the protonolysis reaction SiH3N(CH3)2(g) + HI(g) → SiH2IN(CH3)2(g) + H2(g) was studied in ωB97X-D3(BJ), where its Si-H distance (reacting bond in the first reactant) equals 1.49 Å, its Si-H Mayer bond order (reacting bond in the first reactant) equals 0.95, its Hirshfeld charge on the Si in the first reactant equals 0.34 e, its H-I distance (reacting bond in the second reactant) equals 1.61 Å and its H-I Mayer bond order (reacting bond in the second reactant) equals 0.99. gaseous SiH2(NSi2H6)⁺ (singlet, cation of: (disilylamido)dihydridosilicon) was studied in ωB97X-D3(BJ), where its Si-H distance (center to ligand) equals 1.468 Å, its Si-N distance (center to ligand) equals 1.630 Å, its H-Si-H angle (at the central atom) equals 121 degrees and its H-Si-N angle (at the central atom) equals 120 degrees. the first transition state in the aqueous oxidation of the Si-H bond of Si(GeH3)2(SiH3)-H (a cluster model of SiGe) by HO2⁻ (3 further explicit waters, etchant at 1 mol/L, multistep oxidation; at this point: Si-O forms) was studied in B3LYP-D4/C-PCM, where its Si-H distance (bond to the leaving group) equals 1.532 Å, its magnitude of the imaginary frequency equals 88 cm-1, its Si-O distance (forming bond) equals 2.302 Å and its angle between the forming bond and the bond to the leaving group equals 177 degrees. Within B3LYP-D4/C-PCM, the second transition state in the aqueous cleavage of the Si-H bond of Si(OSiH3)2(SiH3)-H (a cluster model of silicon's native oxide) by HF (3 further explicit waters, etchant at 1 mol/L, associative path; at this point: Si-H breaks and H transfer) is found to have a Si-H distance (bond to the leaving group) of 1.721 Å and a magnitude of the imaginary frequency of 762 cm-1. Within B3LYP-D4/C-PCM, the first intermediate in the aqueous cleavage of the Si-H bond of Si(SiH3)(OH)2-H (a cluster model of silicon) by F⁻ (3 further explicit waters, etchant at 1 mol/L, associative path; at this point: adduct) is found to have a Si-H distance (bond to the leaving group) of 1.491 Å, a Si-F distance (new bond) of 1.793 Å and an angle between the new bond and the bond to the leaving group of 88 degrees. Within B3LYP-D4/C-PCM, the intermediate in the aqueous oxidation of the Si-H bond of Si(SiH3)(SnH3)(OH)-H (a cluster model of SiGeSn) by HO2⁻ (3 further explicit waters, etchant at 1 mol/L, multistep oxidation; at this point: adduct) is found to have a Si-H distance (bond to the leaving group) of 1.543 Å. Within ωB97X-D3(BJ), gaseous SiHClBrI⁺ (doublet, cation of: bromochloroiodosilane) is found to have a Si-H distance of 1.461 Å, a Si-Cl distance of 1.977 Å, a Si-Br distance of 2.206 Å, a Si-I distance of 2.469 Å, a Br-Si-Cl angle of 115 degrees and a Br-Si-H angle of 114 degrees. Within ωB97X-D3(BJ), gaseous SiH2ClBr⁺ (doublet, cation of: bromochlorosilane) is found to have a Si-H distance (center to ligand) of 1.463 Å, a Si-Cl distance of 2.054 Å, a Si-Br distance of 2.283 Å, a Br-Si-Cl angle of 81 degrees, a Br-Si-H angle of 110 degrees and a Cl-Si-H angle of 114 degrees.